First-principles data

HSE06 predicts that a Sn atom occupying a Hf lattice site neighboring a S atom occupying an O lattice site in monoclinic HfO2 (space group P2_1/c, monoclinic) (charge +1, spin 1/2, on the O site with 3 Hf at a mean 2.08 Å, about C1 symmetry, nucleus: Hf with 6 O at 2.06 to 2.18 Å and 1 S at 2.48 Å, 2.48 Å from the atom with the most spin) (remark: this charge is never the stable one; the isotropic part lacks core polarization) has an isotropic hyperfine coupling constant of ¹⁷⁷Hf of -10.3 MHz and a ¹⁷⁷Hf dipolar HFC A_dip (A∥ = A_iso + 2A_dip) of -0.63 MHz.